Calculated properties

Q: What does r2SCAN give for Ti2RhPt in C2/m?
A: The product of resistivity and electron mean free path along the least favourable axis is 10.3 ×10⁻¹⁶ Ω m².

Task: estimate the r2SCAN result for CaCu2 in C2/m.
Answer: product of resistivity and electron mean free path along the least favourable axis 21.9 ×10⁻¹⁶ Ω m²

Q: What does r2SCAN give for CaPdSn3 in I4mm?
A: The product of resistivity and electron mean free path along the least favourable axis is 27.8 ×10⁻¹⁶ Ω m².

Task: estimate the r2SCAN result for Y6ZnIn2 in P-62m.
Answer: product of resistivity and electron mean free path along the least favourable axis 107 ×10⁻¹⁶ Ω m² and current spin polarization 26 %

Task: estimate the r²SCAN+rVV10 result for Sn5Se7 in C2/m.
Answer: product of resistivity and electron mean free path along the least favourable axis 262 ×10⁻¹⁶ Ω m²

Task: estimate the r2SCAN result for EuCrO4 in I41/amd.
Answer: product of resistivity and electron mean free path along the least favourable axis 69.6 ×10⁻¹⁶ Ω m² and current spin polarization 100 %

Task: estimate the r2SCAN result for La2Ni3Zn5 in P-4m2.
Answer: product of resistivity and electron mean free path along the least favourable axis 52.2 ×10⁻¹⁶ Ω m²

Task: estimate the r2SCAN result for Mg2PdPt5 in Pbam.
Answer: product of resistivity and electron mean free path along the least favourable axis 9.03 ×10⁻¹⁶ Ω m²

Task: estimate the r2SCAN result for YRhPd2B in P4/mmm.
Answer: product of resistivity and electron mean free path along the least favourable axis 15.3 ×10⁻¹⁶ Ω m²

Task: estimate the r2SCAN result for La2Co2Si in C2/c.
Answer: product of resistivity and electron mean free path along the least favourable axis 82.5 ×10⁻¹⁶ Ω m²

Q: What does r²SCAN+rVV10 give for BaPt2Sb2 in C2/m?
A: The product of resistivity and electron mean free path along the least favourable axis is 25.6 ×10⁻¹⁶ Ω m².

Task: estimate the r2SCAN result for Ti3Ag2In3 in Immm.
Answer: product of resistivity and electron mean free path along the least favourable axis 53.0 ×10⁻¹⁶ Ω m²

Q: What does r2SCAN give for Pd4AuIn3 in P4/mmm?
A: The product of resistivity and electron mean free path along the least favourable axis is 11.6 ×10⁻¹⁶ Ω m².

Q: What does r2SCAN give for Sr3Mg2In4 in C2/m?
A: The product of resistivity and electron mean free path along the least favourable axis is 36.9 ×10⁻¹⁶ Ω m².

Task: estimate the r2SCAN result for CePd2In in P63/mmc.
Answer: product of resistivity and electron mean free path along the least favourable axis 24.7 ×10⁻¹⁶ Ω m²

Q: What does r2SCAN give for Hf2TiAlC in P4/mmm?
A: The product of resistivity and electron mean free path along the least favourable axis is 18.8 ×10⁻¹⁶ Ω m².

Q: What does r2SCAN give for Mn2PdCuSb2 in R3m?
A: The product of resistivity and electron mean free path along the least favourable axis is 24.3 ×10⁻¹⁶ Ω m² and the current spin polarization is 94 %.

Q: What does r2SCAN give for V5Cr4Ir in P4/mmm?
A: The product of resistivity and electron mean free path along the least favourable axis is 22.9 ×10⁻¹⁶ Ω m² and the current spin polarization is -19 %.

Q: What does r2SCAN give for YMg3Pd4 in P4/mmm?
A: The product of resistivity and electron mean free path along the least favourable axis is 42.7 ×10⁻¹⁶ Ω m².

Task: estimate the r2SCAN result for Y6GaSe2S3 in C2/m.
Answer: product of resistivity and electron mean free path along the least favourable axis 22.3 ×10⁻¹⁶ Ω m²

Q: What does r2SCAN give for Fe2Ni6Au in C2/m?
A: The product of resistivity and electron mean free path along the least favourable axis is 11.0 ×10⁻¹⁶ Ω m² and the current spin polarization is 79 %.

Task: estimate the r2SCAN result for Rh2Pt3Cu3 in Immm.
Answer: product of resistivity and electron mean free path along the least favourable axis 25.0 ×10⁻¹⁶ Ω m²

Q: What does r2SCAN give for V3RuRh2 in Cmmm?
A: The product of resistivity and electron mean free path along the least favourable axis is 17.6 ×10⁻¹⁶ Ω m².

Task: estimate the r2SCAN result for La3Ag4Zn4 in Immm.
Answer: product of resistivity and electron mean free path along the least favourable axis 17.0 ×10⁻¹⁶ Ω m²